First-principles data

According to PET-OMat-S (machine-learned potential), Mn2SeTe [Pmmn] (+2% biaxial strain in the (001) plane) (remark: not the ground state) has a mean atomic volume of 22.4 Å³ per atom.
According to WC, RuNiGeSi [P21] has a mean atomic volume of 12.8 Å³ per atom.